First-principles data

DFT-r2SCAN predicts that Al2BC (space group R3m, rhombohedral) (no spin) has an E_f of 0.15 eV per atom.